Computed values

1. TlUH2Cl8 (#2): r2SCAN+rVV10 Bader partial charge averaged over Tl sites 0.80 e, Bader partial charge averaged over U sites 2.50 e, Bader partial charge averaged over H sites 0.36 e, Bader partial charge averaged over Cl sites -0.50 e
2. YPtAl3 (#11): r²SCAN Bader partial charge averaged over Y sites 1.55 e, Bader partial charge averaged over Pt sites -4.19 e, Bader partial charge averaged over Al sites 0.88 e
3. TiMo4 (#166): r²SCAN Bader partial charge averaged over Ti sites 1.22 e, Bader partial charge averaged over Mo sites -0.30 e
4. La3Pd3Bi4 (#220): r2SCAN+rVV10 Bader partial charge averaged over La sites 1.52 e, Bader partial charge averaged over Pd sites -0.86 e, Bader partial charge averaged over Bi sites -0.50 e
5. CaAu2GaSn (#129): r²SCAN Bader partial charge averaged over Ca sites 1.48 e, Bader partial charge averaged over Au sites -1.07 e, Bader partial charge averaged over Ga sites 0.42 e, Bader partial charge averaged over Sn sites 0.23 e
6. K2PtCl6-type Rb2ZrCl6: r2SCAN+rVV10 Bader partial charge averaged over Rb sites 0.89 e, Bader partial charge averaged over Zr sites 2.45 e, Bader partial charge averaged over Cl sites -0.70 e
7. Ca2Au3Al (Fmmm): r²SCAN Bader partial charge averaged over Ca sites 1.44 e, Bader partial charge averaged over Au sites -1.40 e, Bader partial charge averaged over Al sites 1.32 e
8. KLa5C2Cl10 (P21/c): r2SCAN+rVV10 Bader partial charge averaged over K sites 0.87 e, Bader partial charge averaged over La sites 1.91 e, Bader partial charge averaged over C sites -1.34 e, Bader partial charge averaged over Cl sites -0.78 e
9. Y3CoRu2 (#123): r²SCAN Bader partial charge averaged over Y sites 1.48 e, Bader partial charge averaged over Co sites -1.25 e, Bader partial charge averaged over Ru sites -1.59 e
10. C6H13O3PSe (#9): r2SCAN+rVV10 Bader partial charge averaged over C sites 0.09 e, Bader partial charge averaged over H sites 0.05 e, Bader partial charge averaged over P sites 3.11 e, Bader partial charge averaged over O sites -1.41 e, Bader partial charge averaged over Se sites -0.08 e
11. La2Rh4InGe3 (#115): r²SCAN Bader partial charge averaged over La sites 1.60 e, Bader partial charge averaged over Rh sites -0.84 e, Bader partial charge averaged over In sites 0.37 e, Bader partial charge averaged over Ge sites -0.07 e
12. Cu5Au2Zn4 (#12): r²SCAN Bader partial charge averaged over Cu sites 0.04 e, Bader partial charge averaged over Au sites -0.68 e, Bader partial charge averaged over Zn sites 0.29 e
13. Ag3TcBr6Cl2 (C2/m): r2SCAN+rVV10 Bader partial charge averaged over Ag sites 0.65 e, Bader partial charge averaged over Tc sites 1.41 e, Bader partial charge averaged over Br sites -0.39 e, Bader partial charge averaged over Cl sites -0.50 e
14. AsSF (#11): r2SCAN+rVV10 Bader partial charge averaged over As sites 1.26 e, Bader partial charge averaged over S sites -0.54 e, Bader partial charge averaged over F sites -0.72 e
15. LaY2Ni6 (#191): r²SCAN Bader partial charge averaged over La sites 1.41 e, Bader partial charge averaged over Y sites 1.71 e, Bader partial charge averaged over Ni sites -0.81 e
16. FrAm2F8 (#12): r²SCAN Bader partial charge averaged over Fr sites 0.96 e, Bader partial charge averaged over Am sites 2.56 e, Bader partial charge averaged over F sites -0.76 e
17. In2CrZr2S6 (#12): r²SCAN Bader partial charge averaged over In sites 0.75 e, Bader partial charge averaged over Cr sites 1.28 e, Bader partial charge averaged over Zr sites 2.15 e, Bader partial charge averaged over S sites -1.18 e
18. α-Na2Si2O5: r²SCAN Bader partial charge averaged over Na sites 0.88 e, Bader partial charge averaged over Si sites 3.33 e, Bader partial charge averaged over O sites -1.69 e
19. Y3CuGa3Si2 (#189): r²SCAN Bader partial charge averaged over Y sites 1.58 e, Bader partial charge averaged over Cu sites -0.67 e, Bader partial charge averaged over Ga sites -0.36 e, Bader partial charge averaged over Si sites -1.49 e
20. Hf2Co3Ga (#194): r²SCAN Bader partial charge averaged over Hf sites 1.39 e, Bader partial charge averaged over Co sites -0.71 e, Bader partial charge averaged over Ga sites -0.66 e
21. Ta2NbWB4 (#38): r²SCAN Bader partial charge averaged over Ta sites 1.25 e, Bader partial charge averaged over Nb sites 1.10 e, Bader partial charge averaged over W sites 0.53 e, Bader partial charge averaged over B sites -1.03 e
22. CuAlW2O8 (#13): r²SCAN Bader partial charge averaged over Cu sites 1.04 e, Bader partial charge averaged over Al sites 2.60 e, Bader partial charge averaged over W sites 3.05 e, Bader partial charge averaged over O sites -1.22 e
23. NiRu3Al4 (#47): r²SCAN Bader partial charge averaged over Ni sites -1.13 e, Bader partial charge averaged over Ru sites -2.34 e, Bader partial charge averaged over Al sites 2.04 e
24. Pd5CuGe (C2/c): r²SCAN Bader partial charge averaged over Pd sites -0.16 e, Bader partial charge averaged over Cu sites 0.20 e, Bader partial charge averaged over Ge sites 0.62 e
25. La3Co4Ge4 (#217): r²SCAN Bader partial charge averaged over La sites 1.38 e, Bader partial charge averaged over Co sites -0.27 e, Bader partial charge averaged over Ge sites -0.77 e
26. Sr2Rh4SnGe3 (#115): r²SCAN Bader partial charge averaged over Sr sites 1.40 e, Bader partial charge averaged over Rh sites -0.80 e, Bader partial charge averaged over Sn sites 0.41 e, Bader partial charge averaged over Ge sites 0.00 e
27. KGdThTe6 (Amm2): r2SCAN+rVV10 Bader partial charge averaged over K sites 0.81 e, Bader partial charge averaged over Gd sites 1.72 e, Bader partial charge averaged over Th sites 2.00 e, Bader partial charge averaged over Te sites -0.76 e
28. Ca2InRuO6 (#14): r²SCAN Bader partial charge averaged over Ca sites 1.60 e, Bader partial charge averaged over In sites 1.97 e, Bader partial charge averaged over Ru sites 2.14 e, Bader partial charge averaged over O sites -1.22 e
29. NaCo2As3O10 (#2): r2SCAN+U Bader partial charge averaged over Na sites 0.91 e, Bader partial charge averaged over Co sites 1.48 e, Bader partial charge averaged over As sites 2.83 e, Bader partial charge averaged over O sites -1.23 e
30. K3Dy2TmO6 (#12): r²SCAN Bader partial charge averaged over K sites 0.81 e, Bader partial charge averaged over Dy sites 2.11 e, Bader partial charge averaged over Tm sites 2.13 e, Bader partial charge averaged over O sites -1.46 e
31. Y2CoCuC (#123): r²SCAN Bader partial charge averaged over Y sites 1.67 e, Bader partial charge averaged over Co sites -0.34 e, Bader partial charge averaged over Cu sites -1.32 e, Bader partial charge averaged over C sites -1.68 e
32. Mg3Rh3Ga2 (#71): r²SCAN Bader partial charge averaged over Mg sites 1.58 e, Bader partial charge averaged over Rh sites -1.65 e, Bader partial charge averaged over Ga sites 0.11 e